formula, space group, case, method, remark, result
single Br-for-Co substitution 1.9 Å under the mixed Co–Si termination of CoSi2(110), -, -, rev-vdW-DF2, "this method missed its lab check on pure metals; metastable, as the impurity lies over 1 eV lower away from the site", "energy to replace cobalt with bromine, using ferromagnetic solid cobalt and gas-phase HBr minus ½ H2 as reservoirs 3.51 eV; segregation energy E_seg with respect to the same type of site at a depth of 3.8 Å (negative if this site is favoured) -0.52 eV"
conversion of Cl2 and SiF2(SiH3)2 to SiF2Cl(SiH3) and SiH3Cl in an aqueous medium, -, "non-ionized species at 1 mol·L⁻¹ in pure water, solvent not modeled explicitly", ωB97M-V/SMD//B3LYP-D4, checked against only a few measurements, free-energy change ΔG from reactants to products at 25 °C -387.3 kJ mol⁻¹; reaction electronic energy -388.9 kJ mol⁻¹
Al(111) with its terrace covered by 0.9 I per nm², -, "etch step *AlI2 + *I → AlI3(g) (the Al is an adatom, and takes I from the terrace), 1.10 nm² surface cell", transition-state theory on RPBE//r²SCAN+rVV10, not checked against measurements; a higher saddle may lie on the way; the products lie above the transition state, log10(k/s⁻¹) for barrier crossing at 25 °C 11.3; log10(k/s⁻¹) for barrier crossing at 250 °C 11.7; log10(k/s⁻¹) for barrier crossing at 600 °C 11.9
"initially bare TiN(100), then modified (added F: 2.8 per nm²)", -, "recoil ejection of F from the surface, kick along the outward normal to the F atom, which has 1 F-Ti bond to the surface and is outermost, 0.71 nm² cell at 0 K, one trajectory after a recoil of 6.479 eV", r²SCAN molecular dynamics, the fragment may still share charge with the slab where its flight was stopped, height of the F atom above its initial position at 6.9 fs 0.54 Å; height of the F atom above its initial position at 14.91 fs 1.07 Å; height of the F atom above its initial position at 22.7 fs 1.51 Å; height of the F atom above its initial position at 33.47 fs 2.05 Å; height of the F atom above its initial position at 45.47 fs 2.58 Å
Si(111):H with one H per top Si, -, "etch step (*Si)GeHF2 + H2O(g) → *SiH + GeHF2(OH)(g) (H2O breaking the last Ge-Si back bond), 1.15 nm² surface cell", transition-state theory on ωB97M-V//r²SCAN+rVV10, r2SCAN+rVV10 missed its lab check on barriers, log10 of the rate per empty site in s⁻¹ for gas-phase reactant at 1 Torr crossing the barrier at 25 °C -27.6; log10 of the rate per empty site in s⁻¹ for gas-phase reactant at 1 Torr crossing the barrier at 250 °C -14.7; log10 of the rate per empty site in s⁻¹ for gas-phase reactant at 1 Torr crossing the barrier at 600 °C -7.7; log10 of the rate constant (s⁻¹) from the adsorbed state at 25 °C -21.5; log10 of the rate constant (s⁻¹) from the adsorbed state at 250 °C -7.0
transition state for the gas-phase ligand-exchange reaction RhCl(CO)2 + AlH(CH3)2 → RhH(CO)2 + Al(CH3)2Cl, -, "S = 0 pathway, step 2 of 2", ωB97X-D3(BJ), -, Al-Cl internuclear distance for the bond formed in going from reactants to products 2.18 Å; MBO of the Al–Cl bond that forms in the reaction 0.87
atomic H on C2H5-precovered Ru(10-15) (5.9 C2H5/nm²), -, surface cell area 1.35 nm², rev-vdW-DF2, the layer rearranges into a lower form than its reference; the search may have missed a lower arrangement of the layer, adsorbate net charge from Bader charge analysis -0.24 e; adsorption-induced work function change 0.02 eV; highest adsorbate normal-mode frequency (harmonic approximation) 1325 cm-1
CCHCH2CHCCHCH2CO adsorbed on Ir(111), -, -, optB88-vdW//rev-vdW-DF2, the same calculation in rev-vdW-DF2 missed its lab check, "energy of formation from CH4(g), H2O(g) and H2(g) 6.84 eV"
amorphous oxide with a metal composition of In:Ga:Zn = 3:2:1, -, "Ga atom (bonded to 5 O; 3.68 Å from the defect) at interstitial H (charge -1; as H on metal; nearest metals In at 1.9 Å, In at 1.9 Å, Zn at 2.7 Å, In at 3.2 Å and In at 3.3 Å)", r2SCAN, "not checked against measurements; a learned potential made the glass; usually not the lowest form at this charge; without the cell's charged background, about 0.2 eV higher per unit of positive charge; with the core hole its sign may differ", "Ga 1s binding energy shift without final-state effects, relative to the Ga average in the defect-free film -0.21 eV; initial-state gallium 1s core-electron binding energy minus that of the same atom without the defect -0.11 eV"
gaseous Mo(iPr)F5, -, name: pentafluoro(isopropyl)molybdenum, PBE0-D3(BJ)//ωB97X-D3(BJ), not checked against measurements, IE_v 10.46 eV; EA_vert 2.75 eV; adiabatic EA 3.28 eV; VDE (anion) 3.89 eV
adsorbate-free W(110) surface, -, "ordered monolayer of the phosphonic acid C4H11O3P (R-PO(OH)2 → RPO3H* + ½ H2, R = butyl), 4.04 molecules per square nanometre, with 2 in the computational cell", optB88-vdW on rev-vdW-DF2 geometries, not checked against measurements; noisy by about 0.05 eV, work function of the surface without the monolayer 5.07 eV
beta-Si3N4, P63/m, "gold interstitial defect, total magnetization (μB): 1 for q = 0, 0 for q = -1", HSE06, such values missed their lab check, "emission bandwidth at 0 K for electron capture by a center of charge 0 0.60 eV; PL FWHM (0 K, hole capture, initial charge -1) 0.59 eV"
S in place of Ru at the RuAl(110) / 3C-SiC(111) (Si-terminated) coincidence interface, -, "one solute atom per 1.64 nm², with SiC strained 0.8% and -1.3% to fit a 13:20 surface-cell match at 16.1° rotation", r2SCAN, "this method missed its lab check; an idealized interface, with no sites tried inside the SiC; the host has moments that may be an artifact", "effect of solute on work of separation, per solute atom, Rice-Wang (positive = cohesion-enhancing, negative = embrittling), RuAl-side fracture surface carrying the solute -1.41 eV; segregation-induced change in W_sep per unit area (solute staying on the RuAl fracture surface) -0.14 J/m2"
CH3N(C)CH2 adsorbed on Ni-terminated δ-Ni2Si(100) (axes b < a < c), -, -, r²SCAN+rVV10//rev-vdW-DF2, the same calculation in rev-vdW-DF2 missed its lab check, "energy of formation from CH4(g), NH3(g) and H2(g) 4.31 eV"
bare C54-phase TiSi2(001), -, "C atom (bonded to 3 H and C) of intact adsorbed EtOH, adsorbed at an areal density of 0.64/nm²", PBEsol ΔSCF on r²SCAN+rVV10 geometries, "not checked against measurements; the thin slab distorts; the surface is metastable, as it has a lower form; the hole is probably overscreened in this small cell", "core-level C 1s binding-energy shift (relative to C bonded to 3 H and C in gaseous EtOH, after adding the adsorbate-free surface's work function) -0.90 eV"
amorphous In-Ga oxide (In:Ga = 1:1), -, "In atom (neighbours O at 2.01, 2.11, 2.12, 2.20 and 2.57 Å; H at 2.21 Å; nearest metal In at 3.36 Å; 2.21 Å from the defect) at an O vacancy holding two H (charge +1; as H2; the missing O was bonded to 3 Ga; nearest metals Ga at 1.8 Å, Ga at 2.2 Å, Ga at 2.3 Å, Ga at 3.3 Å and In at 3.4 Å)", r2SCAN, not checked against measurements; a learned potential made the glass; it may ionize in a larger cell; this method's Ga and In couplings were 30 to 70% too small in two measured radicals; the isotropic part lacks core polarization; this form is never the stable one in HSE06, isotropic hyperfine parameter a for In-115 1263 MHz; smallest-magnitude eigenvalue of the In-115 hyperfine matrix 1228 MHz; A_mid(¹¹⁵In) (hyperfine principal value of intermediate magnitude) 1231 MHz; strongest principal hyperfine coupling to the indium-115 nucleus 1329 MHz
c-In2O3, -, "indium-site gold, charge state 0, at the In site coordinated by 6 O at 2.13–2.23 Å", r2SCAN, -, Bader charge of one In atom 3.8 Å from the defect center 1.93 e; average Bader charge of 2 In atoms 3.9 Å from the defect center 1.93 e
"vinyltrimethylsilane adsorbed on hydroxylated α-Al2O3(0001), with 15.3 bridging OH per nm²", -, "not dissociated, surface concentration 0.73E14 cm-2", r²SCAN+rVV10, -, "d_min(H_ads···O_surf), nonbonded 2.32 Å"
"(001)-(2×1) surface of Ge, clean away from the reaction site", -, "reaction GeH3* → GeH2* + H* (decomposition of an adsorbed fragment; the group's H moves to a surface Ge atom that is bonded to its site, and its Ge atom bonds to a surface Ge atom that is bonded to its site) at neighbouring atoms of two dimers in one row (Ge-GeH3 and Ge-H), 2.56 nm² surface cell", r²SCAN+rVV10, "not checked against measurements; a state with two lone dangling bonds may have a lower, spin-polarized form", reaction energy (negative = exothermic) -0.07 eV
P-covered tetragonal MoSi2(112) surface with Si termination (atomic P adlayer), -, surface cell area 1.24 nm², RPBE//rev-vdW-DF2, "not checked against measurements; the surface itself rearranges; lies above a mixture of thinner and denser layers in rev-vdW-DF2; may be far too high, as forms that rebuild the surface were set aside", "mean reaction energy per adsorbate for forming the adlayer from PH3(g) and H2(g), at 12.1 nm⁻² -0.02 eV"
polar orthorhombic (Pca21) HfO2 with Sn on 6.25% of the cation sites, -, "(111) film at -2% biaxial strain, one quasi-random Hf30Sn2O64 cell, single domain, axis 1 the long one and 3 along the polarization as counted from fluorite", r2SCAN, not checked against measurements, "clamped-film piezoelectric coefficient d33,f along the film normal -2.80 pm/V"
gas-phase ligand exchange Ru(C2H5)Cp(CO)2 + Si2H6 → RuHCp(CO)2 + CH3CH2SiH2SiH3, -, -, ωB97X-D3(BJ), -, "length of the reacting Ru–C bond in the first reactant 2.13 Å; Mayer bond order (MBO) of the reactive Ru–C bond in the first reactant 0.91; Hirshfeld charge of Ru in the first reactant 0.33 e; internuclear distance of the reacting Si–H bond in the second reactant 1.49 Å; Mayer bond order of the reacting Si-H bond in the second reactant 0.95; Si Hirshfeld charge (reaction site, second reactant) 0.2 e"
amorphous oxide with a metal composition of In:Ga:Zn = 4:1:1, -, "In atom (neighbours O at 2.03, 2.06, 2.10 and 2.14 Å; nearest metal Ga at 3.41 Å; 4.33 Å from the defect) at an O vacancy (charge +1; the missing O was bonded to 4 In; nearest metals In at 1.8 Å, In at 2.1 Å, In at 2.2 Å, In at 2.6 Å and In at 3.6 Å)", LAK on r²SCAN geometries, a learned potential made the glass; this form is never the stable one in HSE06, integrated s spin density within the atom's PAW sphere 0.002 electrons; p component of the local spin magnetization in the PAW sphere 0.001 electrons; d-orbital spin population in the atom's PAW sphere 0.000 electrons
wurtzite AlN with 25% B on the cation sublattice, -, "zero stress, one Al36B12N48 special quasirandom structure (SQS)", r²SCAN+rVV10, -, longitudinal acoustic velocity along c (open circuit) 11.17 km/s
180° domain wall on (010) in ferroelectric orthorhombic Pca2_1 Hf0.5Zr0.5O2 with N substituted for O at the wall, -, "charge state -1, 3-fold O site, defect position (0.25, 0.75, 0.25) in the cell of the nonpolar parent phase, alternating cation layers along c, tetragonal pattern and polar-layer registry preserved, 1 defect/53 Å² of wall", PBEsol on r²SCAN+rVV10 geometries, "not checked against measurements; uncorrected for its images' field, which can attract the wall", magnitude of the defect energy difference between the two domains 0.024 eV
cubic CaF2, -, "hydrogen–oxygen complex (H_i–O_F), charge 0, C3v symmetry, local vibrational mode: the highest of 2, mainly a stretch of O-H", HSE06 at r²SCAN's lattice, -, harmonic vibrational wavenumber 3827 cm-1
amorphous InGaZnO4 (cooled at 270 K/ps), -, "O atom (bonded to 3 In; 3.78 Å from the defect) at an O vacancy (charge 0; the missing O was bonded to 2 In and 1 Ga; nearest metals Ga at 1.7 Å, In at 2.0 Å, In at 2.5 Å, Zn at 2.9 Å and In at 3.0 Å)", HSE06 on r²SCAN geometries, such values missed their lab check; a learned potential made the glass, ¹⁷O quadrupolar coupling constant C_Q 4.84 MHz
polar orthorhombic (Pca21) HfO2, -, "(111) film at -1% biaxial strain, uniform polarization reversal with oxygen crossing the cation planes, through Pbcm", r²SCAN+rVV10, -, volume per cation at the transition state 32.12 Å³; computed VBM–CBM gap (at the transition state) 4.93 eV
"polar orthorhombic Hf0.5Zr0.5O2 (S.G. 29, Pca21), 1.56% O site vacancies, uncompensated", -, "zero pressure, single Hf16Zr16O63 SQS realization, uniform (no nucleation or domain walls) switching through the tetragonal phase", r2SCAN, not checked against measurements, "polarization switching barrier 59.9 meV per formula unit; energy difference between the reversed and initial states at fixed dopant positions -0.3 meV per formula unit; spontaneous polarisation along c, taken as half the switched charge 52.7 μC/cm2"
gas-phase electron-impact dissociative ionization PHF2 + e⁻ → F⁺ + PHF + 2e⁻, -, -, ωB97M-V//ωB97X-D3(BJ), not checked against measurements, "E_th (thermochemical, 0 K) 22.67 eV"
dehydrated amorphous SiO2 surface exposing strained silicon atoms and bearing 1.4 free OH groups per square nanometer, -, "C atom (in C4H10Al; bonded to 2 H, C and Al; one of 2 alike) of reacted AlEt3 (split into C4H10Al (on O) and C2H5 (on Si)), adsorbed at an areal density of 0.69/nm²", r²SCAN+rVV10, "one small patch, and a learned potential made the glass; the surface is metastable, as it has a lower form; other products may be lower", carbon–hydrogen bond length 1.10 Å; r(C-C) 1.54 Å; carbon–aluminum bond length 1.95 Å; Δz above the uppermost heavy atom of the adsorbate-free surface 0.5 Å
isolated neutral Ni–Cd atom pair, -, "lowest state found, E(AB) − E(A) − E(B)", scalar-relativistic PBE0, not checked against measurements, interatomic potential energy U(r) at r = 0.3 Å 8458.2 eV; interatomic potential energy U(r) at r = 0.35 Å 5688.4 eV; interatomic potential energy U(r) at r = 0.4 Å 3953.7 eV; interatomic potential energy U(r) at r = 0.45 Å 2849.5 eV; interatomic potential energy U(r) at r = 0.5 Å 2065.5 eV; interatomic potential energy U(r) at r = 0.6 Å 1081.2 eV